Simulation summary

Q: What does r2SCAN + Landauer transport give for B solute at the Σ5 (310)[001] STGB in bcc Mo (interstitial site, solute coverage 1.27 atoms/nm²) (remark: this method missed its lab check on pure metals' clean boundaries)?
A: The specific resistance added to the clean boundary's is 0.034 fΩ m², the specific resistance is 0.701 fΩ m², the mean electron reflection probability is 46.2 % and the Landauer conductance per area is 0.6596 ×10¹⁵ S/m².

Q: What does LAK + Landauer transport give for interstitial H at the asymmetric 52.2° grain boundary (3 -4 0)/(2 -11 10) (Σ75) in fcc Cu (site ranked 107 of 151 from the most stable by a learned potential, 1.04 solute atoms per nm²) (remark: the same calculation in r2SCAN missed its lab check on pure metals' clean boundaries; may depend on the cell's size)?
A: The specific resistance added to the clean boundary's is 0.016 fΩ m², the specific resistance is 0.218 fΩ m², the mean electron reflection probability is 20.3 % and the Landauer conductance per area is 0.9301 ×10¹⁵ S/m².

Q: What does r2SCAN + Landauer transport give for substitutional P on the Ni site at the Σ5(210)[001] symmetric tilt grain boundary of CsCl-type NiAl (GB solute coverage = 1.36 atoms nm⁻²) (remark: this method missed its lab check on pure metals' clean boundaries; may not be converged)?
A: The specific resistance added to the clean boundary's is 0.209 fΩ m², the specific resistance is 1.03 fΩ m², the mean electron reflection probability is 51.1 % and the Landauer conductance per area is 0.4978 ×10¹⁵ S/m².

Q: What does LAK + Landauer transport give for Ni at the (10-11)[1-210] symmetric tilt grain boundary in hcp Ru (substituting for Ru, 7.6 solute atoms per nm²) (remark: the same calculation in r2SCAN missed its lab check on pure metals' clean boundaries; may not be converged)?
A: The specific resistance added to the clean boundary's is 0.076 fΩ m², the specific resistance is 0.364 fΩ m², the mean electron reflection probability is 37.2 % and the Landauer conductance per area is 1.022 ×10¹⁵ S/m².

Q: What does r2SCAN + Landauer transport give for Al at the Σ3 (112)[1-10] symmetric tilt grain boundary in fcc Rh (substituting for Rh, 5.65 solute atoms per nm²) (remark: this method missed its lab check on pure metals' clean boundaries; may not be converged)?
A: The specific resistance added to the clean boundary's is 0.218 fΩ m², the specific resistance is 0.585 fΩ m², the mean electron reflection probability is 57.5 % and the Landauer conductance per area is 0.9830 ×10¹⁵ S/m².